Within HSE03, a (11-20) slab of Ta₄SnC₂P (about 8 Å thick (on the ordered crystal's own axes), with Si for the outermost Sn) is found to have a mean density of states in a window of roughly ±0.2 eV centred on E_F of 0.450 states/eV per atom.

Within TASK, the (100) facet of HfCuGeSi (P4/nmm, no. 129) (11.1 Å film) is found to have a mean density of states in a window of roughly ±0.2 eV centred on E_F of 0.374 states/eV per atom.

The (100) facet of UNiSb₂ (P4/nmm, no. 129) (8.6 Å film) was studied in PBEsol+SOC (remark: doubtful: the cells may be in different spin or electronic states, so their differences needn't come from the stated change), where its mean density of states in a window of roughly ±0.2 eV centred on E_F equals 1.732 states/eV per atom, its largest single-site spin moment (m_max) equals 1.642 μB and its maximum absolute local orbital moment equals 2.693 μB.

The (001) facet of Ca₂Pd₆Ga (C2/m, no. 12) (17.6 Å film) was studied in DFT-r2SCAN, where its mean density of states in a window of roughly ±0.2 eV centred on E_F equals 0.353 states/eV per atom.